DFT results

cubic Nb6SiAs (Pm-3) by PBE => formation energy -0.37 eV/atom
tetragonal SrBiS2F (P4/nmm) by PBE+D3 => formation energy -1.88 eV/atom